Calculated properties

r2SCAN run on In4Ba9N (I4/m, No. 87) finished: mean Bader charge (Ba) = 1.04 e, mean Bader charge (In) = -1.87 e, mean Bader charge (N) = -1.84 e
r2SCAN run on BaInSn2 (Pnma) finished: mean Bader charge (Ba) = 1.25 e, mean Bader charge (In) = -0.13 e, mean Bader charge (Sn) = -0.56 e
r2SCAN run on Pt2YBa3O9 (P-3m1, No. 164) finished: mean Bader charge (Ba) = 1.59 e, mean Bader charge (Y) = 2.19 e, mean Bader charge (Pt) = 1.73 e, mean Bader charge (O) = -1.16 e
r2SCAN run on Ca2Pd (P-62m) finished: mean Bader charge (Ca) = 1.23 e, mean Bader charge (Pd) = -2.46 e
r2SCAN run on In12Ga6Bi (P-1) finished: mean Bader charge (In) = 0.12 e, mean Bader charge (Ga) = -0.18 e, mean Bader charge (Bi) = -0.36 e
r2SCAN run on Mn2Pd9Ag (P4/mmm) finished: mean Bader charge (Mn) = 0.98 e, mean Bader charge (Pd) = -0.24 e, mean Bader charge (Ag) = 0.16 e
r2SCAN run on Ga6Pd5Ca3 (Pmmn, No. 59) finished: mean Bader charge (Ca) = 1.39 e, mean Bader charge (Pd) = -0.97 e, mean Bader charge (Ga) = 0.11 e
r2SCAN run on Ir4Ce2LiSi3 (P-4m2, No. 115) finished: mean Bader charge (Li) = 0.84 e, mean Bader charge (Ce) = 1.62 e, mean Bader charge (Ir) = -1.68 e, mean Bader charge (Si) = 0.89 e
r2SCAN run on Au3Pd6Cr (P2_1/m, No. 11) finished: mean Bader charge (Cr) = 0.99 e, mean Bader charge (Pd) = -0.07 e, mean Bader charge (Au) = -0.18 e
r2SCAN+rVV10 run on stannite SnCdAg2Se4 finished: mean Bader charge (Ag) = 0.32 e, mean Bader charge (Cd) = 0.81 e, mean Bader charge (Sn) = 1.28 e, mean Bader charge (Se) = -0.69 e
r2SCAN run on BaY3F11 (P-1) finished: mean Bader charge (Ba) = 1.74 e, mean Bader charge (Y) = 2.42 e, mean Bader charge (F) = -0.82 e
r2SCAN+U run on RuRhNiO6 (P-31c, No. 163) finished: mean Bader charge (Ni) = 1.44 e, mean Bader charge (Rh) = 1.76 e, mean Bader charge (Ru) = 2.08 e, mean Bader charge (O) = -0.88 e
r2SCAN+rVV10 run on In4Tl3NaI8 (R-3m, No. 166) finished: mean Bader charge (Na) = 0.88 e, mean Bader charge (Tl) = 0.57 e, mean Bader charge (In) = 0.64 e, mean Bader charge (I) = -0.64 e
r2SCAN run on BiInMg4 (P4/mmm, No. 123) finished: mean Bader charge (Mg) = 1.47 e, mean Bader charge (In) = -3.42 e, mean Bader charge (Bi) = -2.47 e
r2SCAN+rVV10 run on C22H12N4 (P-1, No. 2) finished: mean Bader charge (C) = 0.18 e, mean Bader charge (H) = 0.08 e, mean Bader charge (N) = -1.23 e
r2SCAN+U run on MnUF6·3H2O (C2/c, No. 15) finished: mean Bader charge (Mn) = 1.66 e, mean Bader charge (U) = 2.93 e, mean Bader charge (O) = -1.26 e, mean Bader charge (H) = 0.64 e, mean Bader charge (F) = -0.78 e
r2SCAN run on Ag2O2F3 (P-1, No. 2) finished: mean Bader charge (Ag) = 1.07 e, mean Bader charge (O) = -0.05 e, mean Bader charge (F) = -0.69 e
r2SCAN run on MnAg2SbS4 (Pmn2_1, No. 31) finished: mean Bader charge (Ag) = 0.44 e, mean Bader charge (Mn) = 1.22 e, mean Bader charge (Sb) = 1.34 e, mean Bader charge (S) = -0.86 e
r2SCAN+U run on FeAgF5 (C2/c, No. 15) finished: mean Bader charge (Ag) = 1.32 e, mean Bader charge (Fe) = 2.17 e, mean Bader charge (F) = -0.70 e
r2SCAN+rVV10 run on C9H7ClN2S2 (P21) finished: mean Bader charge (C) = 0.19 e, mean Bader charge (H) = 0.07 e, mean Bader charge (N) = -1.29 e, mean Bader charge (S) = 0.29 e, mean Bader charge (Cl) = -0.20 e
r2SCAN+U run on AgMnPO4 (P-1) finished: mean Bader charge (Ag) = 0.70 e, mean Bader charge (Mn) = 1.59 e, mean Bader charge (P) = 3.86 e, mean Bader charge (O) = -1.54 e
r2SCAN+rVV10 run on CaAgRb2Cl5 (Cmc2_1, No. 36) finished: mean Bader charge (Rb) = 0.86 e, mean Bader charge (Ag) = 0.55 e, mean Bader charge (Ca) = 1.60 e, mean Bader charge (Cl) = -0.77 e
r2SCAN+rVV10 run on Sn2Sr3As4 (P2_1/c, No. 14) finished: mean Bader charge (Sr) = 1.45 e, mean Bader charge (Sn) = 0.54 e, mean Bader charge (As) = -1.36 e
r2SCAN run on InAu5La (I-4m2, No. 119) finished: mean Bader charge (La) = 1.73 e, mean Bader charge (Au) = -0.51 e, mean Bader charge (In) = 0.83 e